Calculated properties

Compound & Space group & Method & Lightness (L*) & CIELAB a* & CIELAB yellow-blue coordinate b* & Chroma in the CIE L*a*b* colour space \\
\hline
YPt2Al & Pnma & r2SCAN & 78 & 1 & 2 & 2 \\